{"compound": "protolytic equilibrium [Al(C10H13N2O8)(H2O)] ⇌ H⁺ + [Al(C10H12N2O8)]⁻ + H2O in aqueous medium", "system": "ligand, in any protonation state: ethylenediaminetetraacetate", "method": "ωB97M-V/C-PCM//B3LYP-D4 with no outer waters and a literature proton hydration energy", "remark": "the same calculation in ωB97M-V/SMD missed its lab check", "acid dissociation exponent at 25 °C": -6.7}
{"compound": "MoSi2", "space_group": "I4/mmm", "system": "In migration by the vacancy mechanism, on Si's site, paired with a vacancy of Si", "method": "RPBE on r2SCAN geometries", "remark": "the same calculation in r2SCAN missed its lab check; may not be converged with the cell's size", "Q at fixed vacancy concentration [eV]": 0.54}
{"compound": "bare W(110) slab", "system": "C atom (bonded to H and 2 C, and to W of the surface; C-C 1.49 to 1.50 Å, C-surface W 2.36 Å) of intact adsorbed RuCp2, coverage 0.88 per nm²", "method": "PBEsol ΔSCF on r2SCAN+rVV10 geometries", "remark": "not checked against measurements; partly dissociated, with a bond stretched by over 18%", "vacuum-referenced C 1s binding-energy shift (work function of the adsorbate-free surface added) vs. C bonded to H, 2 C and Ru in gas-phase bis(cyclopentadienyl)ruthenium [eV]": -0.87}
{"compound": "SiO2(101) surface in the α-cristobalite phase with a silanol number of 4.9 OH/nm² (single silanols)", "system": "etch step (*O)SiF3 + HCOOH(g) → *OH + SiF3(OCHO)(g) (HCOOH breaking the last Si-O back bond; once the site has reacted with 2 HF), 1.63 nm² cell", "method": "r2SCAN+rVV10", "ΔZPE for reactant adsorption [eV]": 0.05, "ZPVE term in ΔEr (sep. reactants → sep. products) [eV]": -0.01}
{"compound": "amorphous In-Ga-Zn oxide (In:Ga:Zn = 3:2:1)", "system": "O atom (bonded to 2 In and 1 Zn at 1.89 to 2.07 Å), defect-free, quenched sample 8", "method": "r2SCAN", "remark": "such values missed their lab check; a learned potential made the glass", "¹⁷O quadrupole coupling C_Q (eQV_zz/h) [MHz]": 4.19, "electric field gradient asymmetry parameter": 0.73}
{"compound": "Si0.5Ge0.5(100)-(2×1), with one Cl on each dimer atom", "system": "F atom (bonded to Si and Ge of the surface) of reacted XeF2 (split into Xe (with no bond to the surface), F (on Ge and Si) and F (on Si)), coverage 0.82 per nm²", "method": "HSE06 ΔSCF on r2SCAN+rVV10 geometries", "remark": "not checked against measurements; one random arrangement of the alloy; other products may be lower", "chemical shift ΔEb of the fluorine 1s binding energy relative to fluorine bonded to xenon in XeF2 vapour [eV]": 0.63}
{"compound": "hydrogen-terminated silicon (100)-(2×1) with one hydrogen atom at each end of every dimer", "system": "band of the bend of CH bonded to two C and Ru (mixed with the C-C stretch of CH bonded to two C and Ru; the 2nd highest in wavenumber of 5 such; 2 modes per cell) at the reacting site after the step Si-H* + Ru(EtCp)(dmpd) → Si-Ru(EtCp)* + Hdmpd (dmpd = 2,4-dimethylpentadienyl), 1.2 nm² cell", "method": "r2SCAN+rVV10", "remark": "the product may have lower forms", "weight of the assigned motion in the band [%]": 44}
{"compound": "single Pt adatom on the Zn(0001) surface", "method": "r2SCAN+rVV10", "closest Zn separation at the diffusion saddle point (lowest-barrier hop) [Å]": 2.35, "adatom height at the transition state of the easiest hop, relative to the clean surface's outermost atom [Å]": 1.54, "Bader charge at the transition state of the lowest-barrier hop [e]": -0.77, "size of the adatom's Hirshfeld spin moment at the activated state of the easiest hop [μB]": 0.00}
{"compound": "zincblende aluminum phosphide", "system": "iodine substitutional on phosphorus, with the pure elements as reservoirs", "method": "rev-vdW-DF2 with HSE06 band edges", "remark": "not converged with the cell's size; not checked against measurements", "defect formation enthalpy with the Fermi energy at midgap [eV]": 1.89, "most stable charge state with the Fermi level at midgap [e]": 2}
{"compound": "amorphous Ga2O3 network", "system": "one Kr atom", "method": "transition-state theory on rev-vdW-DF2 on r2SCAN+rVV10 geometries", "remark": "not checked against measurements; a learned potential made the glass; uncertain by an order of magnitude or more; a real film may be far more permeable; in some cells a lower path may be missing, or the barrier is only a lower bound for its path", "log10 permeability in mol/(m s Pa) at 25 °C (dilute-gas limit, median of 5 cells)": -95.9, "log10 permeability in mol/(m s Pa) at 200 °C (dilute-gas limit, median of 5 cells)": -65.8, "log10 permeability in mol/(m s Pa) at 400 °C (dilute-gas limit, median of 5 cells)": -50.5}
{"compound": "O-site vacancy in 5:1 In:Ti amorphous oxide (cation atomic ratio)", "system": "mean over sites, Fermi level at the conduction band minimum, against ½O2", "method": "DD-PBE0", "remark": "a learned potential made the glass; not checked against measurements; single trapped electrons weren't searched, and may be lower in hybrids", "defect formation energy, q = +2 [eV]": 3.28}
{"compound": "NiSi2", "space_group": "Fm-3m", "system": "Sc on Ni's site, rich limits set by the pure elements or spontaneous vacancies, ignoring other compounds", "method": "optB86b-vdW on r2SCAN geometries", "remark": "not checked against measurements", "defect formation energy of dissolved Sc, Ni-rich chemical potentials, bulk Sc reference [eV]": 2.79, "defect formation energy of dissolved Sc, Si-rich chemical potentials, bulk Sc reference [eV]": 1.81}
{"compound": "zinc-blende AlAs", "space_group": "F-43m", "system": "Be on Al's site next to interstitial H, charge 0, C3v symmetry, local vibrational mode: the highest of 5, mainly a stretch of As-H", "method": "RPBE at r2SCAN's lattice", "harmonic vibrational frequency (64-site supercell, single k-point) [cm^-1]": 2002}
{"compound": "thermal ALD of Ni2Al3 on Al-terminated Ni2Al3(10-11) from Ni(Me-amd)2, then Al(C2H5)3", "system": "doses: 10 Pa for 2 s then 100 Pa for 10 s, with 5 s purges, Me-amd: N,N'-dimethylacetamidinate", "method": "a mean-field microkinetic model on r2SCAN+rVV10//rev-vdW-DF2 (worse than guessing on published processes)", "remark": "this model missed its lab check; growth from the precursor alone may be false; the precursor already loosens a ligand as it lands; the model has no sink for the precursor's carbon, so any that stays limits growth; saturation is unsure, as dense layers rebuild the surface; no growth of Ni2Al3, with solid C favoured; that may be false, as this functional puts deposition too far uphill", "net growth per cycle (GPC) of Al at 200 °C [atoms/nm²]": 0.00, "net growth per cycle (GPC) of Ni at 200 °C [atoms/nm²]": 0.00}
{"compound": "tin on the zinc site near the interface of a-Al2O3 on a-InGaZn4O7", "system": "2.7 Å into the amorphous InGaZn4O7 from interface 2, at a site bonded to 4 O", "method": "TASK", "remark": "one site in one model; not converged with the cell's size; the same calculation in HSE06 missed its lab check", "disproportionation energy U_eff for 2 D^q → D^(q+1) + D^(q−1), q = +1 [eV]": -1.57}
{"compound": "HfZrO4", "space_group": "Cmmm", "system": "interstitial Pt", "method": "r2SCAN with HSE06 band edges", "remark": "a lower state may be missing; spin-orbit coupling matters here, and is left out; less sure for a partly filled d or f shell; the carriers may be the host's own; a charge may not be stable; the host's gap may be too narrow", "(4-/2-) transition level above the valence band [eV]": 4.79, "(4-/2-) transition level below the conduction band [eV]": 0.51}
{"compound": "ruthenium (Ru)", "space_group": "No. 194", "system": "substitutional Hf solute on the Ru site at a coherent (10-11) twin boundary", "method": "RPBE on r2SCAN geometries", "remark": "not checked against measurements; the reference site may not be converged", "segregation energy at the smaller site in the fault plane (negative = bound) [eV]": 0.270, "minimum segregation energy among sites near the fault, negative if attractive [eV]": -0.511}
{"compound": "amorphous InGaZnO4 network", "system": "reaction Ga-O + HBr → Ga-Br + H-O of one molecule with one Ga-O bond, at one 1.91 Å bond picked for a low product, with the attacked Ga bonded to 5 O, and the leaving O to 3 Ga at angles of 125° and 131° to the bond", "method": "rev-vdW-DF2 on r2SCAN+rVV10 geometries", "remark": "the same calculation in r2SCAN+rVV10 missed its lab check on reaction energies; a learned potential made the glass; other bonds change too; the search is unsure in glasses with a metal; the molecule falls apart with no barrier; includes a lasting rearrangement of the glass", "energy change on reaction, starting from the free gas and the gas-free glass (negative when favoured) [eV]": -1.03}
{"compound": "amorphous Ga-Zn mixed oxide with a molar Ga-to-Zn ratio of 2:1", "system": "Zn atom (bonded to 3 O and 1 H; to 4 O without the defect; 1.92 Å from the defect) at an O vacancy holding one H (charge +1; as H on metal; the missing O was bonded to 2 Ga and 1 Zn; nearest metals Ga at 1.9 Å, Zn at 2.0 Å, Ga at 2.5 Å, Ga at 2.5 Å and Zn at 3.5 Å)", "method": "LAK on r2SCAN geometries", "remark": "such values missed their lab check; a learned potential made the glass; includes a lasting rearrangement of the glass", "QCC C_Q for Zn-67 [MHz]": 42.2}
{"compound": "protolysis reaction Al(C2H5)3(g) + CH3C(O)OH(g) → Al(CH3C(O)O)(C2H5)2(g) + C2H6(g)", "method": "ωB97X-D3(BJ)", "Al–C bond distance (reacting bond, first reactant) [Å]": 1.96, "Al–C Mayer bond order in the first reactant (reacting bond)": 1.03, "atomic charge of Al in the first reactant from Hirshfeld population analysis [e]": 0.57, "R_H–O (reacting bond in reactant 2) [Å]": 0.97, "H–O Mayer bond order in the second reactant (reacting bond)": 0.95}
{"compound": "palladium silicide (Pd2Si)", "space_group": "No. 189", "system": "germanium diffusion via vacancies, on Pd's site, paired with a vacancy of Pd", "method": "RPBE on r2SCAN geometries", "remark": "not checked against measurements; activation energies built on it missed their lab check", "activation energy for migration within the (001) plane [eV]": 1.06, "Em (3D), upper bound [eV]": 1.73, "maximum saddle-point energy of the dopant-moving jumps, with the lowest dopant–vacancy pair as zero [eV]": 0.92}
{"compound": "ordered Ga0.75Al0.25P", "space_group": "No. 215", "system": "interstitial potassium atom, an ordered alloy", "method": "r2SCAN", "remark": "this charge state isn't settled", "QTAIM charge of the K atom with the defect in the -1 charge state [e]": 0.71}
{"compound": "hydroxylated m-HfO2(-111) with 2.3 terminal and 2.3 bridging OH groups per nm²", "system": "band of the O-H stretch of hydrogen-bonded OH bonded to two Hf (one mode per cell) at the reacting site before the step O-H* + AlEt3 → O-AlEt2* + C2H6, 1.3 nm² cell", "method": "r2SCAN+rVV10", "remark": "not checked against measurements", "IR intensity per cell with the field normal to the surface [km/mol]": 38}
{"compound": "•Si≡Si3 defect near the HfSiO4/Si(001) interface", "system": "0.6 Å into the Si from interface 1, the upper (001) face of Si against HfSiO4, total charge 0, reaction: Si-H + HCl → Si-Cl + H2", "method": "HSE06", "remark": "one path at one site in one model; not checked against measurements", "reactant-state energy measured from the neutral passivated site and a gas-phase HCl molecule at infinite separation [eV]": 1.02, "transition state (TS) energy with the non-interacting neutral passivated defect and HCl gas molecule as the reference [eV]": 1.47, "final-state energy relative to the isolated neutral passivated site and gas-phase HCl [eV]": 0.27, "E(separated products) − E(separated reactants) [eV]": 0.08}